formula & space group & case & functional & remark & Hirshfeld moment of Si (at the core) [μB] \\
\hline
cubic Fe & Im-3m & substitutional Si on the Fe site at the 1/2⟨111⟩ edge dislocation, b = 1/2⟨111⟩, line direction ⟨112⟩, slip plane (110), defect spacing of 7.0 Å along the line & RPBE & functionals differ widely in iron & 0.08 \\